DFT results

crystal  symmetry  method  V/N [Å^3/atom]
ZnMgO₂  Cm  DFT-HSE06  11.9